Computed values

Crystal; Symmetry; Functional; Remark; E_f [eV atom⁻¹]
HfZr3Se6; R3; r²SCAN; -; -1.54
Mg₃Zr₄; P6₃/m; r²SCAN; -; 0.03
SnSi₈C; R3m; LDA; doubtful: it includes the strain energy of another functional's geometry; 0.30
Rh₄PdAl₅; P4/mmm; GGA-PBEsol; -; -1.04
TaPt₂Se₄STe; Cm; rev-vdW-DF2; -; -0.44
TiSe₂; Fd3̄m; r²SCAN; -; -1.28
RbK2TeH; P4/mmm; r²SCAN; -; -0.85
Ru₂CoAl₂; I4/mmm; GGA-PBEsol; -; -0.21